DFT results

| Formula | Symmetry | Theory | Remark | ΔE_mix vs. I-42m AgCd2GaS4 and I-42m AgCd2GaSe4 [meV/atom] |
|---|---|---|---|---|
| Ag1 Cd2 Ga1 S3 Se1 | Cm | DFT-HSE06 | doubtful: it includes the strain energy of another functional's geometry | 3.521 |